Relaxed structures from a DFT study of CdSe (F-43m); in tension along [100]

They can include metastable forms, forms that only their symmetry keeps from distorting, and reference structures, such as a clean host or a free molecule. Many lattices were held, and may come from another functional.

The crystal (CdSe), relaxed in r2SCAN with its tensile strain held at 1% and its other strains free:
{"group": "I-4m2", "cell": {"a": 4.316, "c": 6.191}, "sites": [["Cd", "2a", 0, 0, 0], ["Se", "2d", 0, 0.5, 0.75]]}

The crystal (CdSe), relaxed in r2SCAN with its tensile strain held at 2.5% and its other strains free:
{"group": "I-4m2", "cell": {"a": 4.289, "c": 6.283}, "sites": [["Cd", "2a", 0, 0, 0], ["Se", "2d", 0, 0.5, 0.75]]}

The crystal (CdSe), relaxed in r2SCAN with its tensile strain held at 5% and its other strains free:
{"group": "I-4m2", "cell": {"a": 4.246, "c": 6.436}, "sites": [["Cd", "2a", 0, 0, 0], ["Se", "2d", 0, 0.5, 0.75]]}

The crystal (CdSe), relaxed in r2SCAN with its tensile strain held at 7.5% and its other strains free:
{"group": "I-4m2", "cell": {"a": 4.203, "c": 6.59}, "sites": [["Cd", "2a", 0, 0, 0], ["Se", "2d", 0, 0.5, 0.75]]}

The crystal (CdSe), relaxed in r2SCAN with its tensile strain held at 10% and its other strains free:
{"group": "I-4m2", "cell": {"a": 4.162, "c": 6.743}, "sites": [["Cd", "2a", 0, 0, 0], ["Se", "2d", 0, 0.5, 0.75]]}

The crystal (CdSe), relaxed in r2SCAN with its tensile strain held at 12.5% and its other strains free:
{"group": "I-4m2", "cell": {"a": 4.123, "c": 6.896}, "sites": [["Cd", "2a", 0, 0, 0], ["Se", "2d", 0, 0.5, 0.75]]}

The crystal (CdSe), relaxed in r2SCAN with its tensile strain held at 15% and its other strains free:
{"group": "I-4m2", "cell": {"a": 4.086, "c": 7.049}, "sites": [["Cd", "2a", 0, 0, 0], ["Se", "2d", 0, 0.5, 0.75]]}

The crystal (CdSe), relaxed in r2SCAN with its tensile strain held at 17.5% and its other strains free:
{"group": "I-4m2", "cell": {"a": 4.052, "c": 7.203}, "sites": [["Cd", "2a", 0, 0, 0], ["Se", "2d", 0, 0.5, 0.75]]}

The crystal (CdSe), relaxed in r2SCAN with its tensile strain held at 20% and its other strains free:
{"group": "I-4m2", "cell": {"a": 4.02, "c": 7.356}, "sites": [["Cd", "2a", 0, 0, 0], ["Se", "2d", 0, 0.5, 0.75]]}

The crystal (CdSe), relaxed in r2SCAN with its tensile strain held at 22.5% and its other strains free:
{"group": "I-4m2", "cell": {"a": 3.99, "c": 7.509}, "sites": [["Cd", "2a", 0, 0, 0], ["Se", "2d", 0, 0.5, 0.75]]}

The crystal (CdSe), relaxed in r2SCAN with its tensile strain held at 25% and its other strains free:
{"group": "I-4m2", "cell": {"a": 3.963, "c": 7.662}, "sites": [["Cd", "2a", 0, 0, 0], ["Se", "2d", 0, 0.5, 0.75]]}

The crystal (CdSe), relaxed in r2SCAN with its tensile strain held at 27.5% and its other strains free:
{"group": "I-4m2", "cell": {"a": 3.939, "c": 7.816}, "sites": [["Cd", "2a", 0, 0, 0], ["Se", "2d", 0, 0.5, 0.75]]}

The crystal (CdSe), relaxed in r2SCAN with its tensile strain held at 30% and its other strains free:
{"group": "I-4m2", "cell": {"a": 3.916, "c": 7.969}, "sites": [["Cd", "2a", 0, 0, 0], ["Se", "2d", 0, 0.5, 0.75]]}

The crystal (CdSe), relaxed in r2SCAN with its tensile strain held at 32.5% and its other strains free:
{"group": "I-4m2", "cell": {"a": 3.896, "c": 8.122}, "sites": [["Cd", "2a", 0, 0, 0], ["Se", "2d", 0, 0.5, 0.75]]}

The crystal (CdSe), relaxed in r2SCAN with its tensile strain held at 35% and its other strains free:
{"group": "I-4m2", "cell": {"a": 3.877, "c": 8.275}, "sites": [["Cd", "2a", 0, 0, 0], ["Se", "2d", 0, 0.5, 0.75]]}

The crystal (CdSe), relaxed in r2SCAN with its tensile strain held at 37.5% and its other strains free:
{"group": "I-4m2", "cell": {"a": 3.86, "c": 8.429}, "sites": [["Cd", "2a", 0, 0, 0], ["Se", "2d", 0, 0.5, 0.75]]}

The crystal (CdSe), relaxed in r2SCAN with its tensile strain held at 40% and its other strains free:
{"group": "I-4m2", "cell": {"a": 3.843, "c": 8.582}, "sites": [["Cd", "2a", 0, 0, 0], ["Se", "2d", 0, 0.5, 0.75]]}

The crystal (CdSe), relaxed in r2SCAN with its tensile strain held at 42.5% and its other strains free:
{"group": "I-4m2", "cell": {"a": 3.825, "c": 8.735}, "sites": [["Cd", "2a", 0, 0, 0], ["Se", "2d", 0, 0.5, 0.75]]}

The crystal (CdSe), relaxed in r2SCAN with its tensile strain held at 45% and its other strains free:
{"group": "I-4m2", "cell": {"a": 3.806, "c": 8.888}, "sites": [["Cd", "2a", 0, 0, 0], ["Se", "2d", 0, 0.5, 0.75]]}

The crystal (CdSe), relaxed in r2SCAN with its tensile strain held at 50% and its other strains free:
{"group": "I-4m2", "cell": {"a": 3.734, "c": 9.195}, "sites": [["Cd", "2a", 0, 0, 0], ["Se", "2d", 0, 0.5, 0.75]]}

The crystal (CdSe), relaxed in r2SCAN with its tensile strain held at 52.5% and its other strains free:
{"group": "I-4m2", "cell": {"a": 3.65, "c": 9.348}, "sites": [["Cd", "2a", 0, 0, 0], ["Se", "2d", 0, 0.5, 0.75]]}

The crystal (CdSe), relaxed in r2SCAN with its tensile strain held at 47.5% and its other strains free:
{"group": "I-4m2", "cell": {"a": 3.773, "c": 9.042}, "sites": [["Cd", "2a", 0, 0, 0], ["Se", "2d", 0, 0.5, 0.75]]}

The crystal (CdSe), relaxed in PBEsol with its tensile strain held at 1% and its other strains free:
{"group": "I-4m2", "cell": {"a": 4.283, "c": 6.143}, "sites": [["Cd", "2a", 0, 0, 0], ["Se", "2d", 0, 0.5, 0.75]]}

The crystal (CdSe), relaxed in PBEsol with its tensile strain held at 2.5% and its other strains free:
{"group": "I-4m2", "cell": {"a": 4.256, "c": 6.234}, "sites": [["Cd", "2a", 0, 0, 0], ["Se", "2d", 0, 0.5, 0.75]]}

The crystal (CdSe), relaxed in PBEsol with its tensile strain held at 5% and its other strains free:
{"group": "I-4m2", "cell": {"a": 4.212, "c": 6.386}, "sites": [["Cd", "2a", 0, 0, 0], ["Se", "2d", 0, 0.5, 0.75]]}

The crystal (CdSe), relaxed in PBEsol with its tensile strain held at 7.5% and its other strains free:
{"group": "I-4m2", "cell": {"a": 4.17, "c": 6.539}, "sites": [["Cd", "2a", 0, 0, 0], ["Se", "2d", 0, 0.5, 0.75]]}

The crystal (CdSe), relaxed in PBEsol with its tensile strain held at 10% and its other strains free:
{"group": "I-4m2", "cell": {"a": 4.129, "c": 6.691}, "sites": [["Cd", "2a", 0, 0, 0], ["Se", "2d", 0, 0.5, 0.75]]}

The crystal (CdSe), relaxed in PBEsol with its tensile strain held at 12.5% and its other strains free:
{"group": "I-4m2", "cell": {"a": 4.09, "c": 6.843}, "sites": [["Cd", "2a", 0, 0, 0], ["Se", "2d", 0, 0.5, 0.75]]}

The crystal (CdSe), relaxed in PBEsol with its tensile strain held at 15% and its other strains free:
{"group": "I-4m2", "cell": {"a": 4.052, "c": 6.995}, "sites": [["Cd", "2a", 0, 0, 0], ["Se", "2d", 0, 0.5, 0.75]]}

The crystal (CdSe), relaxed in PBEsol with its tensile strain held at 17.5% and its other strains free:
{"group": "I-4m2", "cell": {"a": 4.017, "c": 7.147}, "sites": [["Cd", "2a", 0, 0, 0], ["Se", "2d", 0, 0.5, 0.75]]}

The crystal (CdSe), relaxed in PBEsol with its tensile strain held at 20% and its other strains free:
{"group": "I-4m2", "cell": {"a": 3.983, "c": 7.299}, "sites": [["Cd", "2a", 0, 0, 0], ["Se", "2d", 0, 0.5, 0.75]]}

The crystal (CdSe), relaxed in PBEsol with its tensile strain held at 22.5% and its other strains free:
{"group": "I-4m2", "cell": {"a": 3.952, "c": 7.451}, "sites": [["Cd", "2a", 0, 0, 0], ["Se", "2d", 0, 0.5, 0.75]]}

The crystal (CdSe), relaxed in PBEsol with its tensile strain held at 25% and its other strains free:
{"group": "I-4m2", "cell": {"a": 3.923, "c": 7.603}, "sites": [["Cd", "2a", 0, 0, 0], ["Se", "2d", 0, 0.5, 0.75]]}

The crystal (CdSe), relaxed in PBEsol with its tensile strain held at 27.5% and its other strains free:
{"group": "I-4m2", "cell": {"a": 3.896, "c": 7.755}, "sites": [["Cd", "2a", 0, 0, 0], ["Se", "2d", 0, 0.5, 0.75]]}

The crystal (CdSe), relaxed in PBEsol with its tensile strain held at 30% and its other strains free:
{"group": "I-4m2", "cell": {"a": 3.872, "c": 7.907}, "sites": [["Cd", "2a", 0, 0, 0], ["Se", "2d", 0, 0.5, 0.75]]}

The crystal (CdSe), relaxed in PBEsol with its tensile strain held at 32.5% and its other strains free:
{"group": "I-4m2", "cell": {"a": 3.848, "c": 8.059}, "sites": [["Cd", "2a", 0, 0, 0], ["Se", "2d", 0, 0.5, 0.75]]}

The crystal (CdSe), relaxed in PBEsol with its tensile strain held at 35% and its other strains free:
{"group": "I-4m2", "cell": {"a": 3.826, "c": 8.211}, "sites": [["Cd", "2a", 0, 0, 0], ["Se", "2d", 0, 0.5, 0.75]]}

The crystal (CdSe), relaxed in PBEsol with its tensile strain held at 37.5% and its other strains free:
{"group": "I-4m2", "cell": {"a": 3.803, "c": 8.363}, "sites": [["Cd", "2a", 0, 0, 0], ["Se", "2d", 0, 0.5, 0.75]]}

The crystal (CdSe), relaxed in PBEsol with its tensile strain held at 40% and its other strains free:
{"group": "I-4m2", "cell": {"a": 3.78, "c": 8.515}, "sites": [["Cd", "2a", 0, 0, 0], ["Se", "2d", 0, 0.5, 0.75]]}

The crystal (CdSe), relaxed in PBEsol with its tensile strain held at 45% and its other strains free:
{"group": "I-4m2", "cell": {"a": 3.691, "c": 8.819}, "sites": [["Cd", "2a", 0, 0, 0], ["Se", "2d", 0, 0.5, 0.75]]}

The crystal (CdSe), relaxed in PBEsol with its tensile strain held at 47.5% and its other strains free:
{"group": "I-4m2", "cell": {"a": 3.609, "c": 8.972}, "sites": [["Cd", "2a", 0, 0, 0], ["Se", "2d", 0, 0.5, 0.75]]}

The crystal (CdSe), relaxed in PBEsol with its tensile strain held at 42.5% and its other strains free:
{"group": "I-4m2", "cell": {"a": 3.74, "c": 8.667}, "sites": [["Cd", "2a", 0, 0, 0], ["Se", "2d", 0, 0.5, 0.75]]}

The crystal (CdSe), relaxed in RPBE with its tensile strain held at 1% and its other strains free:
{"group": "I-4m2", "cell": {"a": 4.426, "c": 6.347}, "sites": [["Cd", "2a", 0, 0, 0], ["Se", "2d", 0, 0.5, 0.75]]}

The crystal (CdSe), relaxed in RPBE with its tensile strain held at 2.5% and its other strains free:
{"group": "I-4m2", "cell": {"a": 4.4, "c": 6.441}, "sites": [["Cd", "2a", 0, 0, 0], ["Se", "2d", 0, 0.5, 0.75]]}

The crystal (CdSe), relaxed in RPBE with its tensile strain held at 5% and its other strains free:
{"group": "I-4m2", "cell": {"a": 4.359, "c": 6.598}, "sites": [["Cd", "2a", 0, 0, 0], ["Se", "2d", 0, 0.5, 0.75]]}

The crystal (CdSe), relaxed in RPBE with its tensile strain held at 7.5% and its other strains free:
{"group": "I-4m2", "cell": {"a": 4.318, "c": 6.755}, "sites": [["Cd", "2a", 0, 0, 0], ["Se", "2d", 0, 0.5, 0.75]]}

The crystal (CdSe), relaxed in RPBE with its tensile strain held at 10% and its other strains free:
{"group": "I-4m2", "cell": {"a": 4.28, "c": 6.912}, "sites": [["Cd", "2a", 0, 0, 0], ["Se", "2d", 0, 0.5, 0.75]]}

The crystal (CdSe), relaxed in RPBE with its tensile strain held at 12.5% and its other strains free:
{"group": "I-4m2", "cell": {"a": 4.244, "c": 7.07}, "sites": [["Cd", "2a", 0, 0, 0], ["Se", "2d", 0, 0.5, 0.75]]}

The crystal (CdSe), relaxed in RPBE with its tensile strain held at 15% and its other strains free:
{"group": "I-4m2", "cell": {"a": 4.211, "c": 7.227}, "sites": [["Cd", "2a", 0, 0, 0], ["Se", "2d", 0, 0.5, 0.75]]}

The crystal (CdSe), relaxed in RPBE with its tensile strain held at 17.5% and its other strains free:
{"group": "I-4m2", "cell": {"a": 4.178, "c": 7.384}, "sites": [["Cd", "2a", 0, 0, 0], ["Se", "2d", 0, 0.5, 0.75]]}

The crystal (CdSe), relaxed in RPBE with its tensile strain held at 20% and its other strains free:
{"group": "I-4m2", "cell": {"a": 4.15, "c": 7.541}, "sites": [["Cd", "2a", 0, 0, 0], ["Se", "2d", 0, 0.5, 0.75]]}

The crystal (CdSe), relaxed in RPBE with its tensile strain held at 22.5% and its other strains free:
{"group": "I-4m2", "cell": {"a": 4.124, "c": 7.698}, "sites": [["Cd", "2a", 0, 0, 0], ["Se", "2d", 0, 0.5, 0.75]]}

The crystal (CdSe), relaxed in RPBE with its tensile strain held at 25% and its other strains free:
{"group": "I-4m2", "cell": {"a": 4.099, "c": 7.855}, "sites": [["Cd", "2a", 0, 0, 0], ["Se", "2d", 0, 0.5, 0.75]]}

The crystal (CdSe), relaxed in RPBE with its tensile strain held at 27.5% and its other strains free:
{"group": "I-4m2", "cell": {"a": 4.077, "c": 8.012}, "sites": [["Cd", "2a", 0, 0, 0], ["Se", "2d", 0, 0.5, 0.75]]}

The crystal (CdSe), relaxed in RPBE with its tensile strain held at 30% and its other strains free:
{"group": "I-4m2", "cell": {"a": 4.059, "c": 8.169}, "sites": [["Cd", "2a", 0, 0, 0], ["Se", "2d", 0, 0.5, 0.75]]}

The crystal (CdSe), relaxed in RPBE with its tensile strain held at 32.5% and its other strains free:
{"group": "I-4m2", "cell": {"a": 4.041, "c": 8.326}, "sites": [["Cd", "2a", 0, 0, 0], ["Se", "2d", 0, 0.5, 0.75]]}

The crystal (CdSe), relaxed in RPBE with its tensile strain held at 35% and its other strains free:
{"group": "I-4m2", "cell": {"a": 4.025, "c": 8.483}, "sites": [["Cd", "2a", 0, 0, 0], ["Se", "2d", 0, 0.5, 0.75]]}

The crystal (CdSe), relaxed in RPBE with its tensile strain held at 37.5% and its other strains free:
{"group": "I-4m2", "cell": {"a": 4.01, "c": 8.641}, "sites": [["Cd", "2a", 0, 0, 0], ["Se", "2d", 0, 0.5, 0.75]]}

The crystal (CdSe), relaxed in RPBE with its tensile strain held at 40% and its other strains free:
{"group": "I-4m2", "cell": {"a": 3.996, "c": 8.798}, "sites": [["Cd", "2a", 0, 0, 0], ["Se", "2d", 0, 0.5, 0.75]]}

The crystal (CdSe), relaxed in RPBE with its tensile strain held at 42.5% and its other strains free:
{"group": "I-4m2", "cell": {"a": 3.982, "c": 8.955}, "sites": [["Cd", "2a", 0, 0, 0], ["Se", "2d", 0, 0.5, 0.75]]}

The crystal (CdSe), relaxed in RPBE with its tensile strain held at 45% and its other strains free:
{"group": "I-4m2", "cell": {"a": 3.966, "c": 9.112}, "sites": [["Cd", "2a", 0, 0, 0], ["Se", "2d", 0, 0.5, 0.75]]}

The crystal (CdSe), relaxed in RPBE with its tensile strain held at 50% and its other strains free:
{"group": "I-4m2", "cell": {"a": 3.91, "c": 9.426}, "sites": [["Cd", "2a", 0, 0, 0], ["Se", "2d", 0, 0.5, 0.75]]}

The crystal (CdSe), relaxed in RPBE with its tensile strain held at 52.5% and its other strains free:
{"group": "I-4m2", "cell": {"a": 3.825, "c": 9.583}, "sites": [["Cd", "2a", 0, 0, 0], ["Se", "2d", 0, 0.5, 0.75]]}

The crystal (CdSe), relaxed in RPBE with its tensile strain held at 47.5% and its other strains free:
{"group": "I-4m2", "cell": {"a": 3.937, "c": 9.269}, "sites": [["Cd", "2a", 0, 0, 0], ["Se", "2d", 0, 0.5, 0.75]]}
